Calculated properties

ωB97M-V/SMD//B3LYP-D4 gives TS2 of the HF2⁻-mediated Hf-O bond cleavage with NH4⁺ in water for the HfO2 model cluster Hf(OH)3-OHf(OH)3 (3 further explicit waters, etchant at 1 mol/L, its parts already together, a path on which the metal first binds the new group; at this point: Hf-F forms) a Wiberg bond order between the central Hf and the leaving O of 0.46, an intrinsic atomic orbital partial charge on the central hafnium atom of 1.75 e, an IAO partial charge of the leaving oxygen atom of -0.83 e and a bond order (Wiberg) of the nascent Hf–F bond of 0.11.
ωB97M-V//r2SCAN+rVV10 gives the reaction O-Sn(NMe2)3* + H2O → O-Sn(NMe2)2(OH)* + HNMe2 (co-reactant's ligand exchange; following O-H* + Sn(NMe2)4 → O-Sn(NMe2)3* + HNMe2; the grafted Sn is bonded to two O of the surface) on hydroxylated m-HfO2(-111), OH_t = 2.3 nm⁻² and OH_br = 2.3 nm⁻² (t = terminal, br = bridging) (A = 1.31 nm² per surface cell) (remark: not checked against measurements) an E_ads before reaction (negative = bound) of -1.35 eV, a reaction energy after desorption of the gaseous product, relative to the separated reactants of -0.34 eV, an energy of reaction from isolated reactants to adsorbed products, before any product desorbs of -0.77 eV and a product desorption energy of 0.43 eV.
r2SCAN+rVV10 predicts that one He atom in In2O3 (amorphous) (site of lowest insertion energy in one supercell, nearest atom of the unperturbed glass 2.6 Å from its center, tightest contact He–O 2.62 Å) (remark: not checked against measurements; a learned potential made the glass) has an energy of solution from the gas phase (negative if energetically favourable) of 0.07 eV and a zero-point vibrational energy (ZPVE) correction to the solution energy of 0.04 eV.
r²SCAN predicts that Cd migration by the vacancy mechanism in MoP [P-6m2] (on P's site, paired with a vacancy of P, rich limits set by the pure elements or spontaneous vacancies, ignoring other compounds) (remark: this method missed its lab check; diffusion in real samples may be far faster) has a Mo-rich activation energy for diffusion via equilibrium vacancies of 3.58 eV and a P-rich activation energy for diffusion via equilibrium vacancies of 4.99 eV.
GGA-PBEsol gives the band of the C-C stretch of CH3 bonded to C (one mode per cell) at the reacting site after the step O-H* + ZnEt2 → O-ZnEt* + C2H6 on a-InGaZnO4 (6.9 OH/nm²) (in-plane cell area of 1.2 nm²) (remark: not checked against measurements; one small patch, and a learned potential made the glass; the product may have lower forms) an out-of-plane IR intensity per cell of 0.0 km/mol.
r2SCAN on HSE06 geometries gives Pd_{C} in cubic diamond (C) (charge -1, spin 3/2, about Td symmetry, nucleus: C with 4 C at 1.52 to 1.54 Å, 5.06 Å from the atom with the most spin, mean of 12 alike) (remark: in a test radical the isotropic part was over 25% off the all-electron value) an A_iso(¹³C) of 2.13 MHz and a dipolar ¹³C hyperfine coupling constant T (A∥ = a_iso + 2T) of 0.41 MHz.
r2SCAN on HSE06 geometries gives Al_{Ge} in quartz-type GeO2 (charge 0, spin 1/2, about C1 symmetry, nucleus: O with 1 Al at 1.72 Å and 1 Ge at 1.72 Å, 2.68 Å from the atom with the most spin) (remark: HSE06, which gave the structure, may spread the hole too far; in a test radical the isotropic part was over 25% off the all-electron value) a ¹⁷O isotropic hyperfine coupling constant of -23.2 MHz and an electron–nuclear dipolar coupling constant T for ¹⁷O (A∥ = A_iso + 2T) of -28.8 MHz.
LAK on r2SCAN geometries predicts that an H atom (neighbours Ga at 1.60 Å (which has 3 O), In at 2.17 Å (4 O); nearest O at 2.74 and 2.76 Å) at an O vacancy holding two H (charge +2; as one H on metal and a hydroxyl; the missing O was bonded to 1 In, 1 Ga and 1 Zn; nearest metals Ga at 1.7 Å, In at 2.3 Å, Zn at 2.4 Å, In at 3.3 Å and Zn at 3.4 Å) in amorphous phase of In-Ga-Zn-O with 2:1:2 cation stoichiometry (remark: such values missed their lab check, which had only other elements; a learned potential made the glass) has a C_Q (e²qQ/h) of ²H of 0.078 MHz and an EFG tensor asymmetry of 0.12.
PBEsol on HSE06 geometries predicts that Os_{Ga} in GaN (charge 0, spin 1/2, about Cs symmetry, nucleus: Ga with 4 N at 1.92 to 1.95 Å, 3.36 Å from the atom with the most spin, mean of 2 alike) has a ⁶⁹Ga quadrupole coupling constant of -3.18 MHz and a Voronoi atomic spin population ρ of 0.020 electrons.
r2SCAN on r2SCAN+rVV10 geometries gives a free-standing (100) film of 6 cation layers cut from polar orthorhombic (Pca21) ZrO2 (polar axis c, 1×2 cell, bare, doped with 1 Zn for Zr and 1 O vacancy per 51 Å² cell, dopants in the outermost cation layer) (remark: the same calculation in r2SCAN+rVV10 missed its lab check; the doped film is only metastable with the dopants in the middle; includes a rearrangement of a face with the dopants in the middle) a segregation energy relative to the film centre, negative if favourable of -1.575 eV per Zn.
HSE06 ΔSCF on r2SCAN+rVV10 geometries gives a surface Si atom (bonded to 3 Si, and to N of the adsorbate; 2.7 Å below the adsorbate-free surface's top heavy atom; one of 2 alike) beside reacted NF3 (split into N (on Si) and 3 × F (on Si)) on Si(100)-(2×1), with one F on each dimer atom (coverage 0.85 per nm²) (remark: other products may be lower) an E_B(Si 2p3/2) (adsorbate-free surface E_vac = 0, calibrated to one experimental line) of 106.64 eV and a Si 2p3/2 core-level shift with respect to the substrate line of 0.92 eV.
r²SCAN gives magnesium and zirconium co-doped AlN, hexagonal BN-like polymorph with planarity enforced, 8.33% and 8.33% of cation sites respectively (pinned to the wurtzite polymorph's (0001) surface mesh, biaxial in-plane strain of -3%, cation disorder from a single Al40Mg4Zr4N48 SQS) (remark: not checked against measurements) a unit-cell parameter a of 3.083 Å and a lattice parameter c of 4.756 Å.